At the PBE0-D3(BJ)/SMD//B3LYP-D4 level, the aqueous cleavage of the Si-N bond of Si(CH3)(NH2)2-NHSiH3 (a cluster model of SiCN) by H2F3⁻ (3 further explicit waters, etchant at 1 mol/L, associative path) (remark: this method missed its lab check; in ωB97M-V/SMD it lies below a neighboring minimum, so is no barrier from that side) shows a ΔG‡ of TS4 (H transfer) measured from the separated reactants at 25 °C of -23.9 kJ mol⁻¹. According to r2SCAN-D4/SMD//B3LYP-D4, neutral Si–N bond hydrolysis in SiF3–NHSi(CH3)3 (SiCN cluster model) in water (3 further explicit waters, in pure water, associative path) (remark: this method missed its lab check; no saddle was found, so a constrained structure stands in for it) has a fourth transition-state free energy with respect to infinitely separated reactants (silicon–nitrogen bond cleavage, 25 °C) of -1.7 kJ mol⁻¹. According to PBE0-D3(BJ)/SMD//B3LYP-D4, the aqueous oxidation of the Cd-Te bond of Cd(OH)(H2O)2-TeH (a cluster model of CdTe) by Br2 (3 further explicit waters, etchant at 1 mol/L, multistep oxidation) (remark: this method missed its lab check; in ωB97M-V/SMD it lies below a neighboring minimum, so is no barrier from that side; the vibrations don't confirm a saddle; a structure keeps a stray imaginary mode; includes the metal's uptake of water; the metal may hold too few waters) has a Gibbs energy of the fourth transition state relative to the separated reactants (Cd-Br forms and Cd-Te breaks, 25 °C) of -160.1 kJ/mol. According to r2SCAN-D4/SMD//B3LYP-D4, the aqueous cleavage of the Si-O bond of SiF3-OSi(OH)3 (a cluster model of SiO2) by HF2⁻ (6 further explicit waters, etchant at 1 mol/L, associative path) (remark: this method missed its lab check) has a fourth transition-state free energy with respect to infinitely separated reactants (silicon–oxygen bond cleavage, 25 °C) of -23.7 kJ mol⁻¹ and a ΔG of the product complex vs. separated reactants (25 °C) of -49.4 kJ mol⁻¹.